{"formula": "amorphous-phase Al₂O₃", "case": "reaction Al-O + CH3OH → Al-OCH3 + H-O of one molecule with one Al-O bond, at one 1.91 Å bond picked as typical, with the attacked Al bonded to 5 O, and the leaving O to 4 Al at angles of 91°, 92° and 156° to the bond, with the molecule beside it, before it reacts", "xc": "r2SCAN+rVV10", "remark": "a learned potential made the glass; other bonds change too", "distance of the departing oxygen atom from the attacked aluminum atom [Å]": 1.85, "Al–O distance (attacked atom to the molecule's O) [Å]": 1.97, "O(molecule)–H(transferred) distance [Å]": 0.99, "distance between the leaving O and the transferred H [Å]": 3.03}
{"formula": "beryllium–manganese neutral-atom pair in isolation", "case": "lowest-energy state found, with respect to the isolated atoms", "xc": "scalar-relativistic CCSD(T)", "remark": "not checked against measurements", "energy relative to the separated atoms at R = 2 Å [eV]": 1.334, "energy relative to the separated atoms at R = 2.2 Å [eV]": 0.702}
{"formula": "pristine W(110)", "case": "reaction [S]* + MoCp2H2 → H* + [S]MoH(C5H5)2* (MoCp2H2 = bis(cyclopentadienyl)dihydridomolybdenum) at a full inhibitor layer of butanethiol (bound by BuSH → C4H9* + S* + ½ H2; 2.7 per nm²), cell footprint 1.48 nm²", "xc": "optB88-vdW//r2SCAN+rVV10", "remark": "not checked against measurements", "ΔE_rxn (separated reactants → adsorbed products) [eV]": 0.00, "ΔE_rxn (separated reactants → separated products) [eV]": 2.82}
{"formula": "aqueous Si-O scission with HF₂⁻ as the etching species (Si(OH)F₂-OSiH₃ cluster for SiO₂)", "case": "microsolvated by 4 extra waters, 1 mol/L etchant, associative route", "xc": "r2SCAN-D4/SMD//B3LYP-D4", "remark": "this method missed its lab check", "activation free energy at 25 °C (largest rise from the reactants or any earlier minimum, on or off the pathway) [kJ/mol]": 32.9, "log10 of the pseudo-first-order Eyring rate constant per bond in s⁻¹ at 25 °C and 1 mol/L etchant": 7.0}
{"formula": "aqueous [Al(C₅HF₆O₂)(H₂O)₄]²⁺ ion", "case": "octahedral, singlet, ligand bound by 2 carbonyl O; ligand, in any protonation state: hexafluoroacetylacetonate", "xc": "B3LYP-D4/C-PCM with 12 explicit outer waters", "mean bond length from Al to the ligand's carbonyl O [Å]": 1.931, "mean Al–O(water) bond distance [Å]": 1.888, "number of H-bonds donated by the solute to the outer waters": 8, "number of hydrogen bonds accepted from outer-sphere water molecules": 1}
{"formula": "Sn on Se's site in free-standing monolayer 1T-PtSe2", "xc": "r2SCAN+rVV10 + spin-orbit coupling", "remark": "an unsure charge correction; such values missed their lab check", "(2+/1+) thermodynamic transition level above the valence band edge [eV]": -0.79, "(2+/1+) thermodynamic transition level below the conduction band edge [eV]": 2.18, "position of the +2/+1 defect transition level relative to E_vac [eV]": -6.54, "(1-/2-) thermodynamic transition level above the valence band edge [eV]": 1.79, "(1-/2-) thermodynamic transition level below the conduction band edge [eV]": -0.39, "position of the -1/-2 defect transition level relative to E_vac [eV]": -3.96}
{"formula": "a-In–Ga–Zn–O with cation ratio In:Ga:Zn = 4:2:3", "case": "O atom (neighbours In at 2.12 Å (which has 6 O), In at 2.14 Å (6 O), In at 2.18 Å (6 O); 2.84 Å from the defect) at an O vacancy (charge +1; the missing O was bonded to 2 In and 1 Ga; nearest metals Ga at 1.7 Å, In at 2.0 Å, In at 2.1 Å, In at 3.1 Å and Ga at 3.2 Å)", "xc": "LAK on r2SCAN geometries", "remark": "not checked against measurements; a learned potential made the glass; this form is never the stable one in HSE06", "A_iso(¹⁷O) [MHz]": -45.5, "¹⁷O hyperfine coupling A_xx (smallest-magnitude principal value) [MHz]": -37.1, "¹⁷O hyperfine coupling A_yy (intermediate-magnitude principal value) [MHz]": -37.2, "largest-magnitude principal component of the oxygen-17 hyperfine interaction [MHz]": -62.3}
{"formula": "aluminum nitride", "case": "substitutional zinc impurity at the aluminum site (Zn_Al), total magnetization (μB): 1 for q = 0, 0 for q = -1", "xc": "HISS", "remark": "such values missed their lab check", "vertical photoluminescence energy for electron capture at charge 0 [eV]": 4.33, "vertical optical transition energy for electron ionization at q = -1 [eV]": 6.11, "vertical optical emission energy, defect to valence band, charge -1 before capture [eV]": 0.51, "vertical photoionisation energy for hole release from charge state 0 [eV]": 2.29}
{"formula": "amorphous-phase SiO₂", "case": "one HCl molecule, passing through a ring of 9 Si and 9 O at one periodic cell's bottleneck, centred 2.05 Å from the nearest atom of the undisturbed structure, closest contact 1.70 Å between H of the gas and O of the glass", "xc": "rev-vdW-DF2 on r2SCAN+rVV10 geometries", "remark": "not checked against measurements; a learned potential made the glass", "activation energy for permeation, from the gas phase to the top of the easiest path through the glass [eV]": 1.35, "migration energy E_m (deepest site to the peak of the lowest-barrier path across the glass) [eV]": 1.81}
{"formula": "gas-phase dissociation GeCl2(NMe2) → GeCl2 + NMe2", "xc": "ωB97M-V//ωB97X-D3(BJ)", "remark": "not checked against measurements", "dissociation energy at 0 K [eV]": 1.15}
{"formula": "amorphous In-Ga-Zn oxide (In:Ga:Zn = 1:3:2)", "case": "O atom (bonded to 2 Ga and 2 Zn; 3.98 Å from the defect) at an O vacancy holding two H (charge +2; as one H on metal and a hydroxyl; the missing O was bonded to 1 In, 1 Ga and 2 Zn; nearest metals Ga at 1.7 Å, Zn at 2.1 Å, Zn at 2.3 Å, In at 2.8 Å and Ga at 3.5 Å)", "xc": "DFT-r2SCAN", "remark": "such values missed their lab check; a learned potential made the glass", "nuclear quadrupole coupling constant C_Q of ¹⁷O [MHz]": 1.29, "electric field gradient asymmetry parameter": 0.64}
{"formula": "gallium nitride", "case": "pair made of the fluorine interstitial and a substitutional magnesium impurity at the gallium site (Fᵢ–Mg_Ga), lowest-energy configuration for each charge state", "xc": "DFT-HSE06", "remark": "not checked against measurements", "defect relaxation volume for q = 0 [Å^3]": 12.5, "slope of the defect formation energy versus biaxial strain in the (001) plane (tensile positive) for charge state 0 [meV/%]": -150, "minimum ∂E_form/∂ε over orientations, uniaxial tension along [100] with lateral relaxation, charge state 0 [meV/%]": -56, "maximum ∂E_form/∂ε over orientations, uniaxial tension along [100] with lateral relaxation, charge state 0 [meV/%]": -41}
{"formula": "Ni2In-type AlZr₂", "case": "DFT-r2SCAN optimised crystal structure", "xc": "PBEsol + Boltzmann transport with a constant mean free path", "remark": "the same calculation in r2SCAN missed its lab check", "apparent carrier concentration from the magnitude of the mean Hall coefficient at 295 K [×10²² cm⁻³]": 7.18, "Hall mobility per nanometre of carrier mean free path (T = 295 K) [cm²/(V s)]": 0.701}
{"formula": "gaseous NbO2", "case": "name: niobium dioxide", "xc": "ωB97M-V//ωB97X-D3(BJ)", "adiabatic ionisation energy [eV]": 7.75}
{"formula": "Ir₃Hf₅", "sg": "P6₃/mcm", "case": "DFT-r2SCAN optimised crystal structure", "xc": "r2SCAN + Boltzmann transport with a constant relaxation time", "remark": "this method missed its lab check on Hall coefficients for a constant mean free path; so anisotropic that a polycrystal's value can lie far from the mean", "ordinary low-field Hall coefficient R_H for B ∥ a at 295 K (negative for electrons) [×10⁻¹⁰ m³/C]": -0.203, "ordinary weak-field Hall coefficient at 295 K with the field along the c axis (negative for electron-like carriers) [×10⁻¹⁰ m³/C]": -24.2, "295 K ordinary Hall coeff. (low field, avg. over directions, − for electrons, + for holes) [×10⁻¹⁰ m³/C]": -8.19}
{"formula": "initially bare GaAs(110), after adsorbing 0.7 HF per nm²", "case": "reaction HF(g) → HF(surface, split or whole), 1.35 nm² cell", "xc": "r2SCAN+rVV10", "remark": "this method missed its lab check on metals", "avg. reaction energy, zero to current coverage [eV]": -0.96}
{"formula": "polar dissociation of an isolated SbFBr molecule to SbBr⁺ and F⁻ by electron impact", "xc": "ωB97M-V//ωB97X-D3(BJ)", "remark": "not checked against measurements", "minimum energy thermochemically required for the reaction at 0 K [eV]": 9.19}
{"formula": "bare Ir(111) surface", "case": "surface Ir atom (bonded to 9 Ir, and to I of the adsorbate; level with the adsorbate-free surface's top heavy atom; one of 6 alike) beside reacted TiI4 (split into I2Ti (on Ir) and 2 × I (on Ir)), surface coverage 0.98 nm⁻²", "xc": "RPBE ΔSCF on r2SCAN+rVV10 geometries", "remark": "its lab check passed, but had no case like this; other products may be lower", "Ir 4f7/2 binding energy (referenced to the Fermi level, calibrated to one measured line) [eV]": 60.45, "Ir 4f7/2 chemical shift referenced to the substrate's own Ir 4f7/2 line [eV]": -0.36}
{"formula": "a-In–Ga–Zn–O with cation ratio In:Ga:Zn = 3:1:1", "case": "H atom (of a hydroxyl; nearest O at 0.979 and 2.14 Å; its O has Ga at 2.04 Å (which has 5 O), In at 2.28 Å (5 O), In at 2.34 Å (6 O)) at interstitial H (charge +1; as a hydroxyl; nearest metals Ga at 2.5 Å, Zn at 2.6 Å, In at 2.7 Å, In at 2.9 Å and In at 3.1 Å)", "xc": "HSE06 on r2SCAN geometries", "remark": "such values missed their lab check, which had only other elements; a learned potential made the glass", "C_Q(²H) [MHz]": 0.257, "electric field gradient asymmetry parameter": 0.06}
{"formula": "monoclinic (P21/c) ZrO2 with Y on 6.25% of the cation sites and compensating vacancies on 1.56% of the O sites, with the dopants filling adjacent cation planes in turn, normal to the polar phase's c axis", "case": "stress-free, Zr30Y2O63 cell", "xc": "r2SCAN+rVV10", "monoclinic angle [°]": 99.4, "volume per cation site [Å^3]": 35.44}
{"formula": "rock-salt MgO with 4 Ca for Mg in 16 formula units", "case": "one quasi-random cell, stress-free, space group P1", "xc": "r2SCAN+rVV10", "remark": "not checked against measurements", "effective coordination number of Mg": 5.9, "maximum Mg displacement from the ideal position [Å]": 0.11, "maximum O displacement from the ideal position [Å]": 0.19}
{"formula": "silicon–phosphorus neutral-atom pair in isolation", "case": "lowest-energy electronic solution found, classical scattering integral over the repulsive part of the pair potential, energy as E_CM", "xc": "scalar-relativistic PBE0", "remark": "not checked against measurements", "momentum transfer cross-section σ_mt at a collision energy of 100 eV [Å²]": 2.88, "momentum transfer cross-section σ_mt at a collision energy of 300 eV [Å²]": 1.52, "momentum transfer cross-section σ_mt at a collision energy of 1000 eV [Å²]": 0.702, "momentum transfer cross-section σ_mt at a collision energy of 3000 eV [Å²]": 0.282}
{"formula": "Si:Ga (Fd-3m, [Ga] = 9.2×10²⁰ cm⁻³, 1.85% of Si sites)", "case": "periodically repeated neutral dopants, lattice constants fixed at the undoped r2SCAN values, no SOC", "xc": "LAK on r2SCAN geometries", "remark": "not checked against measurements", "ε_v − ε_F [eV]": 0.283, "distance of the Fermi level below the bottom of the conduction band [eV]": 1.304}
{"formula": "zinc–gold neutral-atom pair in isolation", "case": "lowest electronic state found, unrestricted calculation", "xc": "scalar-relativistic ωB97M-V", "remark": "unlike r2SCAN's", "net number of unpaired electrons at 0.45 Å": 1}